Calculated properties

[PBE] orthorhombic LuGe (Cmcm): formation enthalpy = -0.79 eV atom⁻¹
[r²SCAN+rVV10] rhombohedral Ba₃Si₄H₂ (011̄8) (R3̄m): surface energy γ = 0.53 J/m²
[vdW-DF-cx] monoclinic TiS₃ (P2₁/m): interlayer slip barrier per unit area = 2.22 meV/Å^2
[r²SCAN] bismoclite (BiOCl): mass per unit volume = 7.53 g/cc, ΔE vs. competing phases = -99 meV atom⁻¹, cohesive energy Ec = 3.53 eV atom⁻¹ [observed: density = 7.72 g/cm³ (288 K)]
[HSE (33% exact exchange) defect energies in mass action] GaSb–45% GaAs solid solution with 10^19.89 cm⁻³ Zn doping, grown at 700 °C (anion share 0.55): log10 of the p-type carrier density in 1/cm³ = 19.89, log₁₀ of the charge carried by compensating defects in e per cm³ = 15.44, log10 dopant solubility [cm^-3] = 20.29, μ − μ_sat = -0.204 eV
[r²SCAN] rhombohedral AcZrN₂ (R3̄m): average volume per atom = 15.5 Å³ per atom
[r²SCAN] tetragonal UAsTe (P4/nmm): mass per unit volume = 9.29 g/cc, ΔE vs. competing phases = 8 meV atom⁻¹, cohesive energy Ec = 4.54 eV atom⁻¹, DOS(EF) = 0.78 per eV per atom [observed: UAsTe (UGeTe type, I4/mmm): density = 9.836 g/cm³ (X-ray diffraction)]
[our DFT code (PBEsol)] TiN: the TiN(001) surface with 2 Cl and 1 H added, and 1 Ti removed, structure f497a5: energy change from the start = -0.53 eV
[r²SCAN] Tb2Al3C3H2 (R3m): average volume per atom = 12.2 Å³ per atom
[r²SCAN+rVV10] Ca4AsCl5 (Cmmm): calculated VBM–CBM gap = 2.11 eV
[PBE] dimerized H₃C–Si(O)(O)–Si–OH surface strained by +1%: strain and steric energy = 0.88 eV per dimer, IE = 3.97 eV
[r²SCAN] AgCdInS3 (Cc): formation enthalpy = -0.64 eV atom⁻¹
[r²SCAN] monoclinic AlOF (P2₁/c): average volume per atom = 10.5 Å³ per atom
[r²SCAN] cubic BaMo₃B₃ (211) (Pm3̄n): E_vac − EF = 3.36 eV
[BEEF-vdW] tetragonal Y₄Ni₂CdSn (I4/mcm): formation enthalpy = -0.51 eV atom⁻¹
[VASP (PBEsol with hybrid band edges)] Si–45% Ge alloy with zinc doping of 10^15.1 cm⁻³, grown at 700 °C under a hydrogen partial pressure of 10^−2 bar and post-annealed at 675 °C: log10 of the p-type carrier density in 1/cm³ = 15.32, μ − μ_sat = -0.272 eV